Computed values

high-temperature monoclinic bismuth orthophosphate, O vacancy defect, 4f site at (0.17, 0.58, 0.21) / r2SCAN with HSE06 band edges (remark: further charges may be stable) / zero-phonon line for electron capture in charge state +1 3.02 eV / lattice reorganization energy λ (e⁻ capture, initial q = +1) 1.87 eV / average vibrational quantum for electron capture by a centre of charge +1 29 meV / classical barrier for nonradiative electron capture in the +1 charge state 0.18 eV / luminescence band maximum for radiative capture of an electron by the defect with charge +1 1.15 eV / emission linewidth at 300 K for electron capture by the +1 charge state 0.77 eV
4H-carborundum, interstitial Fe / DFT-HSE06 / zero-phonon energy for hole capture at a centre of charge 0 2.08 eV / structural relaxation energy after a defect of charge 0 captures a hole 0.70 eV / emission bandwidth at 300 K for hole capture by a center of charge 0 0.53 eV